With r2SCAN with spin–orbit coupling, we obtain for C6H18Si2Te (C2/c) a r²SCAN energy gap with spin-orbit interaction of 4.29 eV.
Calculations on Cs5PtAs2 (P63/mmc) with r2SCAN+rVV10 yield a mean Cs Bader volume of 40.0 Å³, a mean Pt Bader volume of 33.7 Å³ and a mean As Bader volume of 43.8 Å³.
With r²SCAN, we obtain for cesium thallium silver fluoride (CsTlAg2F6) (R3) a shortest Tl–F distance of 2.18 Å, a shortest Ag–F distance of 2.38 Å and a shortest Cs–F distance of 2.92 Å.
With r²SCAN, we obtain for potassium calcium fluoride (K4CaF6) (R-3c) a hole effective mass mh* in the (001) plane of 34 m0 and a hole mass parallel to the c-axis of 42 m0.
With r²SCAN, we obtain for the Nb-Rh compound Nb4Rh (Fmmm) a hyperbolic bandwidth of 0.00 eV and a mean imaginary part of the interband dielectric function from 800 to 2500 nm of 71.
With r2SCAN+U+rVV10, we obtain for Ge3VCl9 (Cc) a vanadium site moment of 1.68 μB.
With r²SCAN, we obtain for the Ca-Cu-Zn compound CaCuZn3 (Cmcm) a reflectance dip wavelength of 520 nm and a minimum reflectance of the dip of 60 %.
Calculations on the Sc-Cu-Zn compound Sc3Cu2Zn3 (P-62m) with r²SCAN yield an incompressibility of 88 GPa.
With r²SCAN, we obtain for manganese nickel antimonide (MnNi6Sb) (P-6m2) an elastic stiffness C11 of 275 GPa, an elastic stiffness C12 of 131 GPa, an elastic stiffness C13 of 121 GPa, an elastic stiffness C33 of 311 GPa and an elastic stiffness C44 of 60.7 GPa.
With r²SCAN, we obtain for hafnium zirconium ruthenium boride (Hf2ZrRu5B2) (P4/mbm) an optical absorption per unit volume of a small spherical particle in water between 400 and 700 nm of 7.2 μm²/μm³ and an optical absorption per unit volume of a small spherical particle in water between 700 and 1350 nm of 5.5 μm²/μm³.
Calculations on strontium silver germanide (Sr2Ag2Ge) (C2/c) with r²SCAN yield a main component Vzz of the EFG tensor at Sr of 2.38 ×10²¹ V/m², an asymmetry parameter η of the Sr EFG tensor of 0.73, a magnitude of CQ(Sr) of 17.6 MHz, a highest ν_NQR(Sr) of 2.79 MHz, a main component Vzz of the EFG tensor at Ag of 18.6 ×10²¹ V/m² and an asymmetry parameter η of the Ag EFG tensor of 0.17.
Calculations on rubidium strontium thorium sulfide (Rb2SrThS4) (P2/m) with r2SCAN+rVV10 shifted to the HSE06 gap yield a static refractive index n(0) of 2.08, an ε∞ of 4.32, a refractive index at a wavelength of 589 nm of 2.17, a long-wavelength Δn of 0.094, a refractive-index anisotropy at 589 nm of 0.114 and an Abbe number Vd of 16.